Calculated properties

Task: estimate the DFT-LDA result for a sheet of As4S3Te3 (-3% biaxial strain in its plane).
Answer: reciprocal of the direction-averaged inverse hole effective mass 0.330 m_0, strain-induced change in total energy 11.10 meV/atom and average in-plane stress σ2D (+ tensile, − compressive) -2.191 N/m

Q: What does GGA-PBEsol give for tetragonal YFeGa5 (space group No. 123)?
A: The crystallographic density Dx is 6.993 g/cc, the mean nearest-neighbour (NN) spacing is 2.582 Å, the a-axis lattice constant is 4.161 Å, the lattice constant c is 6.766 Å and the mean bond length between the Y site and its 14 nearest neighbours is 3.018 Å.

Q: What does LC-ωPBE give for K2NiF4-type Ca2GeO4 (+0.5% uniaxial strain along [110])?
A: The calculated lowest direct band-gap energy E_dir is 11.25 eV.

Task: estimate the HSE06 hybrid DFT result for MnFe3Co2Pd4 (space group Pmm2).
Answer: calculated electronic band gap 0.00 eV

Task: estimate the MVS result for tetragonal Ag8Ni (space group No. 139) (+1.5% biaxial strain in the (001) plane).
Answer: density of states within about 0.2 eV of the Fermi energy 0.319 states/eV per atom

Task: estimate the r2SCAN meta-GGA result for monoclinic Cu2MnGeS2Te2 (space group No. 5).
Answer: net magnetic moment μ 0.62 Bohr magnetons per atom

Q: What does r2SCAN meta-GGA give for tetragonal RbKCdO2 (space group No. 107) (-1.5% biaxial strain in the (001) plane)?
A: The volume is 22.5 Å³/atom.

Q: What does GGA-PBEsol give for YAlCO (space group R-3m) (remark: doubtful)?
A: The average high-frequency dielectric constant is 9.085 and the directionally averaged long-wavelength refractive index is 3.014.